First-principles data

At the PBEsol on r2SCAN geometries level, Ru migration by the interstitial mechanism in Ti (space group P63/mmc) (remark: the same calculation in r2SCAN missed its lab check) shows a maximum saddle-point energy along the path, referenced to the guest atom on a substitutional site of 1.57 eV.